Computed values

NiCoSi₄ (R-3m)
functional: PBEsol
fully quasi-harmonic average linear thermal expansivity at 300 K using the PBEsol functional: 9.2 ×10⁻⁶ K⁻¹
fraction of the positive expansion contribution compensated by NTE modes (mode Grüneisen parameter γ_i < 0) at 300 K, calculated with PBEsol: 0.00 %

CoFe₇ (Im-3m)
functional: PBEsol
fully quasi-harmonic average linear thermal expansivity at 300 K using the PBEsol functional: 8.4 ×10⁻⁶ K⁻¹
fraction of the positive expansion contribution compensated by NTE modes (mode Grüneisen parameter γ_i < 0) at 300 K, calculated with PBEsol: 0.00 %

Ba2NiUO6 (Fm-3m)
functional: PBEsol
fully quasi-harmonic average linear thermal expansivity at 300 K using the PBEsol functional: 12.5 ×10⁻⁶ K⁻¹
fraction of the positive expansion contribution compensated by NTE modes (mode Grüneisen parameter γ_i < 0) at 300 K, calculated with PBEsol: 0.00 %